Calculated properties

compound  space group  case  functional  remark  result
non-crystalline GeSe₂  -  reaction Ge-Se + H2O → Ge-OH + H-Se of one molecule with one Ge-Se bond, at one 2.4 Å bond picked for a low product, with the attacked Ge bonded to 4 Se, and the leaving Se to 1 Se and 1 Ge at an angle of 108° to the bond, with the molecule beside it, before it reacts  r2SCAN+rVV10  a learned potential made the glass  Ge(attacked)–Se(leaving) distance 2.41 angstrom; d(Ge–O) between the attacked atom and the O from the molecule 5.30 angstrom; interatomic distance between the reacting molecule's O and the migrating H 0.98 angstrom; distance of the transferred hydrogen atom from the leaving selenium atom 4.99 angstrom
wurtzite GaN  P63mc  interstitial Ir, charge +3, atom: Ga with 4 N at 1.81 to 2.10 Å and 1 Ir at 2.33 Å, 2.3 Å from the defect  HSE06 ΔSCF on r2SCAN geometries  such values missed their lab check, which had only other elements  Ga 2p binding energy shift with respect to the pristine bulk 2.08 eV